{"compound": "unsupported (001) slab of rutile TiO2 (space group P42/mnm) containing 10 cation layers", "system": "2×2 surface cell, 84 Å², top and bottom faces each with 2 substitutions of 2 Cl for one O", "method": "PBEsol on r2SCAN+rVV10 geometries", "remark": "not checked against measurements; these methods wrongly put other TiO2 phases below rutile", "energy relative to the bulk rutile (P42/mnm) phase and free HCl and H2O at 0 K [meV per cation]": 192.3}
{"compound": "product complex of the gas-phase protolysis Sc(acac)3 + HCl → Sc(acac)2Cl + Hacac", "system": "singlet; Hacac: acetylacetone (enol), acac: acetylacetonate", "method": "ωB97M-V//ωB97X-D3(BJ)", "remark": "not checked against measurements", "enthalpy at 298 K relative to the separated reactants [kJ/mol]": -38.5}